Compound; System; Method; Remark; Ground-state intrinsic atomic orbital (IAO) charge on the aluminum atom [e]
Al2O3 on (0001) Al0.25Ga0.75N; "Al atom (bonded to 1 H at 1.69 Å and 4 O at 1.80 to 1.88 Å; bonded to the added H; 1.7 Å into the amorphous Al2O3 from the interface at the Ga face (0001) of Al0.25Ga0.75N) at interstitial H (charge -1; 0.3 Å into the amorphous Al2O3 from the interface at the Ga face (0001) of Al0.25Ga0.75N) in a stack"; HSE06 hybrid DFT; "one small model of the interface; the glass has partly ordered"; 1.28